| formula | symmetry | system | method | remark | net spin moment of the cell [μB] | largest spin moment on one atom [μB] |
|---|---|---|---|---|---|---|
| YNbO4 | P2/c | neutral H interstitial, 24-atom cell | DFT (PBE) | - | 1 | 0.477 |
| ScIn2Al2N5 | R3m | Cd substituting for Al (site 1 of 2), 25% Cd | DFT (PBEsol) | doubtful: the moment doesn't fit the electron count, so bands are partly filled on this k-mesh | 0.646 | 0.401 |